{"formula": "splitting of an adsorbed H2 molecule into 2 H adatoms on O-precovered Mo(321), O coverage 10.8 nm⁻²", "case": "slab cell with a surface area of 1.11 nm²", "xc": "r²SCAN+rVV10//rev-vdW-DF2", "remark": "the same calculation in rev-vdW-DF2 missed its lab check on clean surfaces' barriers", "Ea,rev (from separately adsorbed products) [eV]": 1.28, "transition-state energy referenced to the vapour-phase reactant [eV]": -0.40, "ETS(covered) − ETS(clean), both relative to the gas phase [eV]": 0.16}
{"formula": "reaction H2O* + O* → 2 OH* on Ru(0001) precovered with 11.8 O per nm²", "case": "slab cell with a surface area of 1.02 nm²", "xc": "r²SCAN+rVV10//rev-vdW-DF2", "remark": "the same calculation in rev-vdW-DF2 missed its lab check on clean surfaces' barriers", "Ea,rev (from separately adsorbed products) [eV]": 0.45, "ETS(covered) − ETS(clean), both relative to the gas phase [eV]": 1.18}
{"formula": "Si2H6* → SiH3SiH2* + H* on Rh(111) already carrying 4.0 × 10¹⁴ Cl adatoms/cm²", "case": "slab cell with a surface area of 1.01 nm²", "xc": "optB88-vdW//rev-vdW-DF2", "remark": "the same calculation in rev-vdW-DF2 missed its lab check on clean surfaces' barriers; a bond is so stretched that an adsorbate may be little more than its pieces; an adsorbed state may be short-lived; the saddle is mainly another motion than the bond's breaking", "Ea,rev (from separately adsorbed products) [eV]": 2.77}
{"formula": "the reaction MoO2* → MoO* + O* on Si-terminated tetragonal MoSi2(112) precovered with 12.1 O per nm²", "case": "1.24 nm² cell", "xc": "optB88-vdW//rev-vdW-DF2", "remark": "the same calculation in rev-vdW-DF2 missed its lab check on clean surfaces' barriers; the surface itself rearranges; the layer rearranges into a higher form than its reference, and a lower one may exist; an adsorbed atom has sunk below the surface; the layer has a lower arrangement that the search missed; may include a further rebuilding of the surface; the products may have a lower form, or attract", "Ea,rev (from separately adsorbed products) [eV]": 0.75}